Computed values

When PbRbSbF6 (Imm2) is calculated with r2SCAN+rVV10, the calculated band gap is 4.25 eV.
We ran r2SCAN+rVV10 on K2CuScCl6 (P21) (no spin) and found that its calculated band gap is 2.27 eV.
We ran HSE on CaSO4 (P213) and found that its calculated band gap is 7.44 eV.
We ran GGA-PBE on Co2Fe3 (Pnma) and found that its calculated band gap is 0.00 eV.